monoclinic K2AcPuSe4 (P2/m, no. 10)
functional: r2SCAN+rVV10
m(Pu): 4.85 μ_B

Sc2V4Al3C3 i-MAX phase
functional: r²SCAN
per-atom electron population of the occupied Sc(3d) states: 1.9
Sc 3d-band center vs. EF (occupied states): -2.41 eV
per-atom electron population of the occupied V(3d) states: 3.9
V 3d-band center vs. EF (occupied states): -2.48 eV
per-atom electron population of the occupied Al(3p) states: 2.5
Al 3p-band center vs. EF (occupied states): -3.21 eV

orthorhombic BaAg2Ga5 (Immm, no. 71)
functional: r²SCAN
ε2 at 0.5 eV excluding the intraband (Drude) term: 77
ε2 at 0.75 eV excluding the intraband (Drude) term: 53
ε2 at 1 eV excluding the intraband (Drude) term: 44
ε2 at 1.25 eV excluding the intraband (Drude) term: 45
ε2 at 1.5 eV excluding the intraband (Drude) term: 31
ε2 at 2 eV excluding the intraband (Drude) term: 23

tetragonal La2Ni3IrP4 (P-4m2, no. 115)
functional: r²SCAN
per-atom electron population of the occupied La(5d) states: 2.4
per-atom electron population of the occupied La(4f) states: 0.2
La 4f-band center vs. EF (occupied states): -2.35 eV
per-atom electron population of the occupied Ni(3d) states: 8.8
Ni 3d-band center vs. EF (occupied states): -2.69 eV
per-atom electron population of the occupied Ir(5d) states: 8.0

cubic ScZrNiCu (F-43m, no. 216)
functional: r²SCAN
mean Bader charge on scandium atoms: 1.52 e
mean Bader charge on zirconium atoms: 1.35 e
mean Bader charge on nickel atoms: -1.58 e
mean Bader charge on copper atoms: -1.28 e

monoclinic PtAu2Ga2Sn2 (C2/m, no. 12)
functional: r²SCAN
ε2 at 3 eV excluding the intraband (Drude) term: 13
ε2 at 5 eV excluding the intraband (Drude) term: 5.0

orthorhombic LaPdGeSi (Cmcm, no. 63)
functional: r²SCAN
per-atom electron population of the occupied Ge(4s) states: 1.4
Ge 4s-band center vs. EF (occupied states): -8.64 eV
per-atom electron population of the occupied Ge(4p) states: 2.8
Ge 4p-band center vs. EF (occupied states): -2.77 eV
per-atom electron population of the occupied Si(3p) states: 2.7
Si 3p-band center vs. EF (occupied states): -3.43 eV

GdHBrCl (P-6m2)
functional: r2SCAN+rVV10
me* (DOS): 18 m0
effective conduction band density of states (300 K): 2e+21 cm^-3
energy difference from the first conduction band to the next with the same spin: 0.00 eV
mh*: 3.0 m0
hole DOS mass mdh: 5.1 m0
Nv at 300 K: 2.9e+20 cm^-3

orthorhombic calcium stannate (Imma, no. 74)
functional: r2SCAN shifted to the HSE06 gap
E_onset (direct absorption, α = 1/μm): 4.20 eV
calculated energy difference ΔE (absorption onset minus band gap): 0.23 eV
E_onset (direct absorption, α = 10/μm): 4.91 eV
589 nm absorption coefficient due to k-conserving transitions: 0.00 per μm
theoretical maximum power conversion efficiency of a 0.5 μm thick solar cell from direct absorption: 0.0 %

monoclinic K6H2Cl3F (C2/m, no. 12)
functional: r2SCAN+rVV10
mean Bader charge on potassium atoms: 0.83 e
mean Bader charge on hydrogen atoms: -0.78 e
mean Bader charge on chlorine atoms: -0.84 e
mean Bader charge on fluorine atoms: -0.88 e

Ni2InO4 (Fd-3m)
functional: r2SCAN+U
m(Ni): 1.47 μ_B

La5Tc2O12 (C2/m)
functional: r²SCAN
average Bader volume of La: 18.9 Å^3
average Bader volume of Tc: 10.1 Å^3
average Bader volume of O: 14.5 Å^3

tetragonal V2Ni9Al (P4/mmm, no. 123)
functional: r²SCAN
V 3d PDOS at EF (states/eV/V atom): 1.88
Ni 3d PDOS at EF (states/eV/Ni atom): 0.43
Al 3p PDOS at EF (states/eV/Al atom): 0.33

tetragonal HfNi9Sn2 (P4/mmm, no. 123)
functional: r²SCAN
DOS at EF with SOC: 0.35 per eV per atom

CsAcMgTe3 (P21/m)
functional: r2SCAN+rVV10
electric field gradient Vzz at Cs: -2.48 ×10²¹ V/m²
asymmetry parameter of the electric field gradient at Cs: 0.47
magnitude of the Cs quadrupole coupling constant: 0.206 MHz
highest nuclear quadrupole resonance frequency of cesium: 0.043 MHz
electric field gradient Vzz at Mg: -0.74 ×10²¹ V/m²
asymmetry parameter of the electric field gradient at Mg: 0.63

triclinic NdVO3 (P-1, no. 2)
functional: r2SCAN+U
shear modulus: 85.9 GPa
E: 223 GPa
Poisson ratio (ν): 0.30
calculated density: 6.79 g/cc
hydrostatic bulk modulus: 185 GPa
A^U: 0.24
measured: NdVO3 (perovskite, Pnma): density 6.868 g/cm³ (from unit-cell volume)

hexagonal PuHSe (P-6m2, no. 187)
functional: r²SCAN
average Bader volume of Pu: 19.5 Å^3
average Bader volume of H: 7.1 Å^3
average Bader volume of Se: 26.8 Å^3

tetragonal SrCo2P4 (I4/mmm, no. 139)
functional: r²SCAN
bare plasma frequency ωpl: 4.02 eV
RMS Fermi velocity: 4.77 ×10⁵ m/s
resistivity–mean free path product (ρλ): 15.3 ×10⁻¹⁶ Ω m²
lowest plasma frequency ωp: 3.79 eV
ħω_p (max): 4.13 eV
ρλ product along the best axis: 14.7 ×10⁻¹⁶ Ω m²

tetragonal La2PdPt3Zn4 (P-4m2, no. 115)
functional: r²SCAN
optical dielectric constant (real part, 633 nm): -6.1
imaginary relative permittivity (2nk) at 633 nm: 13

orthorhombic ReCoB (Pnma, no. 62)
functional: r²SCAN
bare plasma frequency ωpl: 2.92 eV
RMS Fermi velocity: 2.28 ×10⁵ m/s
resistivity–mean free path product (ρλ): 13.9 ×10⁻¹⁶ Ω m²
lowest plasma frequency ωp: 2.15 eV
ħω_p (max): 3.80 eV
ρλ product along the best axis: 8.71 ×10⁻¹⁶ Ω m²

ThNiAl4Si2 (P4/mmm)
functional: r²SCAN
per-atom electron population of the occupied Th(6d) states: 2.8
Th 6d-band center vs. EF (occupied states): -3.41 eV
per-atom electron population of the occupied Th(5f) states: 0.7
Th 5f-band center vs. EF (occupied states): -1.60 eV
per-atom electron population of the occupied Ni(3d) states: 8.9
Ni 3d-band center vs. EF (occupied states): -3.00 eV

triclinic Li3FeV(PO4)2(OH)2 (P1, no. 1)
functional: r2SCAN+U
average Bader volume of Li: 3.1 Å^3
average Bader volume of Fe: 9.4 Å^3
average Bader volume of V: 8.2 Å^3
average Bader volume of H: 2.0 Å^3
average Bader volume of P: 2.8 Å^3
average Bader volume of O: 14.7 Å^3

Ni3Zn4 (P63/m)
functional: r²SCAN
NN Ni–Zn separation: 2.49 Å
minimum Zn–Zn interatomic distance: 2.52 Å

rhombohedral YSc2Fe9 (R-3m, no. 166)
functional: r²SCAN
average Bader volume of Y: 14.5 Å^3
average Bader volume of Sc: 11.3 Å^3
average Bader volume of Fe: 15.5 Å^3

hexagonal La3Ir2PtSn3 (P-62m, no. 189)
functional: r²SCAN
calculated band gap Eg: 0.00 eV

Tutton's salt Rb2Ni(SO4)2·6H2O
functional: r2SCAN+U
Nv at 300 K: 2.7e+20 cm^-3
separation of the two highest valence bands in the VBM spin channel: 0.00 eV
depth of the opposite-spin valence-band top below the VBM: 0.24 eV

triclinic Tl2U3O8(TeO3)2 (P-1, no. 2)
functional: r²SCAN
calculated SOC-corrected minimum direct gap: 1.89 eV

tetragonal Sr2Ni4ZnGe3 (P-4m2, no. 115)
functional: r²SCAN
mean Bader charge on strontium atoms: 1.36 e
mean Bader charge on nickel atoms: -0.39 e
mean Bader charge on zinc atoms: 0.06 e
mean Bader charge on germanium atoms: -0.40 e

monoclinic Ba2CuGa2 (C2/m, no. 12)
functional: r²SCAN
calculated density: 5.64 g/cc

Hf5Sb9 (P4/n)
functional: r²SCAN
average Bader volume of Hf: 15.7 Å^3
average Bader volume of Sb: 28.8 Å^3

monoclinic Bi4B6O15 (C2/c, no. 15)
functional: r²SCAN
me* at 22° from [10−1]: 0.95 m0
electron effective mass along the b axis: 1.1 m0
me* at 6° from [101]: 1.5 m0

orthorhombic HfPd5Au6 (Immm, no. 71)
functional: r²SCAN
ε2 at 0.5 eV excluding the intraband (Drude) term: 86
ε2 at 0.75 eV excluding the intraband (Drude) term: 42
ε2 at 1 eV excluding the intraband (Drude) term: 33
ε2 at 1.25 eV excluding the intraband (Drude) term: 28
ε2 at 1.5 eV excluding the intraband (Drude) term: 27
ε2 at 2 eV excluding the intraband (Drude) term: 20